Computed values

decomposition of surface Ir(acac)(CO)2 to Ir(acac)(CO)* and adsorbed CO on Ir(100), acac: acetylacetonate
functional: rev-vdW-DF2
remark: the barrier may be too low, as DFT didn't follow the whole path; it probably has a faster way to split
Ir-C separation at the saddle point for the dissociating bond: 2.47 angstrom
abs(ν_imag) at the TS, rigid slab: 89 cm⁻¹
q_Bader(ads) at the TS: -0.17 e
zero-point energy contribution to the forward activation barrier: 0.02 eV